DFT results

Task: estimate the r2SCAN+rVV10 result for the ligand transfer F* + HCl → Cl* + HF, which hands Cl to a top In atom (originally bonded to 6 F) on InF<sub>3</sub>(01-12) (surface area of 1.17 nm² per cell).
Answer: d_Cl-In (new bond, product) 2.55 Å

Task: estimate the DD-PBE0 on r2SCAN+rVV10 geometries result for rutile-type TiO<sub>2</sub> with 2 substitutional Ga on the Ti sublattice and 1 vacancy on the O sublattice per 8-formula-unit cell ((101) film strained to lattice-match RuO<sub>2</sub>, minimum-energy configuration among those sampled, P1 space group) (remark: not checked against measurements; for one orientation of the dopants).
Answer: theoretical band gap E<sub>g</sub> 3.5 eV

Task: estimate the scalar-relativistic PBE0 result for an isolated pair of neutral Mg and Kr atoms (lowest electronic state found, relative to the separate atoms) (remark: not checked against measurements).
Answer: interaction energy at a separation of 0.2 Å 8257.1 eV, interaction energy at a separation of 0.25 Å 5178.1 eV, interaction energy at a separation of 0.3 Å 3386.6 eV, interaction energy at a separation of 0.35 Å 2304.4 eV, interaction energy at a separation of 0.4 Å 1632.1 eV and interaction energy at a separation of 0.45 Å 1199.3 eV

Task: estimate the HSE06 (relaxed in HSE06) result for interstitial molecular H<sub>2</sub> in amorphous In-Ga-Zn-O with In:Ga:Zn of 2:1:1 (n-type limit with E<sub>F</sub> at the CBM, vs. H<sub>2</sub> gas) (remark: a learned potential made the glass; not checked against measurements).
Answer: standard deviation of the formation energy of intact H<sub>2</sub> over void-adjacent sites in charge state 0 0.18 eV

Task: estimate the HSE06 result for V_O with added N near the a-HfO<sub>2</sub>/a-In<sub>2</sub>O<sub>3</sub> interface (6.5 angstroms inside the In<sub>2</sub>O<sub>3</sub> (amorphous) from interface 1) (remark: one site in one model; a lower structure may be missing; includes a wider rearrangement of the stack; not checked against measurements).
Answer: E<sub>bind</sub> of N (isolated-atom reference, positive = stable against loss of the atom), E<sub>F</sub> at the amorphous In<sub>2</sub>O<sub>3</sub> VBM 8.73 eV, E<sub>b</sub>(N) at E<sub>F</sub> = midgap of a-In<sub>2</sub>O<sub>3</sub> (vs. free N atom, E<sub>b</sub> > 0 means bound) 6.69 eV and binding energy with respect to atomic N (positive = exothermic binding) at E<sub>F</sub> = E<sub>C</sub> of amorphous In<sub>2</sub>O<sub>3</sub> 4.65 eV

Task: estimate the HSE06 on r2SCAN+rVV10 geometries result for an isolated slab with 6 metal-atom layers built from bulk ferroelectric Pca21 HfO<sub>2</sub> in the (010) orientation (polar c direction, ε<sub>∥</sub> = -1.5% (biaxial), both faces bare) (remark: not checked against measurements; the k-mesh can miss a band edge).
Answer: mean ionization potential (IP) of the top and bottom surfaces 8.29 eV, E<sub>ea</sub> averaged over the two sides 3.09 eV and theoretical band gap E<sub>g</sub> (counting any surface states) 5.2 eV

Q: What does HSE06 give for a Ru(0001)/a-SiO<sub>2</sub>/Ru(0001) stack with 1.1 × 10¹⁴ cm⁻² of additional O (interface (1)) (remark: one small model of the interface; run without spin; this method failed its lab check on electron barriers)?
A: The p-type Schottky barrier height (Fermi level to oxide VBM) is 4.13 eV.

Task: estimate the transition-state theory on rev-vdW-DF2//r2SCAN+rVV10 (no better than guessing on published processes) result for the initial uptake of tetrakis(ethylmethylamido)hafnium after the inhibitor acetic acid (100 Pa; a full layer wherever it stays) on adsorbate-free W(110) against non-crystalline Si<sub>3</sub>N<sub>4</sub> with 4.3 NH<sub>2</sub> and 4.3 NH per square nanometre (partial pressure of the precursor: 10 Pa) (remark: this method missed its lab check on sticking probabilities; first steps on ideal surfaces, not a film's selectivity; one patch of a glass that a learned potential made; the slab has a lower form; this approach missed its lab check on selectivity; uptake on Si3N4 may be too low; uptake on W(110) is rough).
Answer: log10(R_W(110)/R_Si<sub>3</sub>N<sub>4</sub>) for uptake at 150 °C -24.2, log10(R_W(110)/R_Si<sub>3</sub>N<sub>4</sub>) for uptake at 250 °C -19.7 and log10(R_W(110)/R_Si<sub>3</sub>N<sub>4</sub>) for uptake at 350 °C -16.6